Comparing methods with experiment: density

### Th3B2C3 (P2/m)
| source | value | notes |
|---|---|---|
| r²SCAN+rVV10 | 9.76 g/cm³ | calculated |
| r²SCAN | 9.66 g/cm³ | calculated |
| GGA-PBEsol | 10.13 g/cm³ | calculated |
| expt. | 9.94 g/cm³ | from unit cell |

### Dy3CuSiS7 (P63)
| source | value | notes |
|---|---|---|
| r²SCAN+rVV10 | 5.64 g/cm³ | calculated |
| r²SCAN | 5.57 g/cm³ | calculated |
| r²SCANh | 5.58 g/cm³ | calculated |
| expt. | 5.591 g/cm³ | hexagonal, calculated from X-ray cell |

### Mn3Ir (Pm-3m)
| source | value | notes |
|---|---|---|
| r²SCAN | 9.833 g/cm³ | calculated |
| expt. | 11070 kg/m³, or 11.07 g/cm³ | L12 (AuCu3 type) |

### Mo3Al8 (C2/m)
| source | value | notes |
|---|---|---|
| r²SCAN | 5.1 g/cm³ | calculated |
| GGA-PBE | 5.01 g/cm³ | calculated |
| expt. | 5.049 g/cm³ | monoclinic, phase stable above 1403 K, X-ray |